Relaxed structures from a DFT study of rutile TiO2; (100) film strained 25% of the way to the lattice of SnO2

They can include metastable forms, forms that only their symmetry keeps from distorting, and reference structures, such as a clean host or a free molecule. Many lattices were held, and may come from another functional. Learned potentials proposed many of the starting structures, and made any amorphous part.

A crystal, started in the rutile structure (TiO2), relaxed in r2SCAN+rVV10 while clamped as a (100) film:
{"group": "C2", "cell": {"a": 9.012, "b": 12.053, "c": 6.457, "beta": 134.25}, "sites": [["O", "4c", 0.0545, 0.8715, 0.3096], ["O", "4c", 0.0546, 0.6218, 0.3098], ["O", "4c", 0.0549, 0.1215, 0.3096], ["O", "4c", 0.0551, 0.3717, 0.3103], ["O", "4c", 0.2448, 0.4967, 0.1903], ["O", "4c", 0.2448, 0.2468, 0.1899], ["O", "4c", 0.245, 0.9965, 0.19], ["O", "4c", 0.2452, 0.7465, 0.1905], ["Ti", "4c", 0.2416, 0.3701, 0.9885], ["Ti", "4c", 0.2417, 0.9951, 0.4881], ["Ti", "4c", 0.2455, 0.745, 0.5032], ["Ti", "4c", 0.2476, 0.62, 0.0062]]}
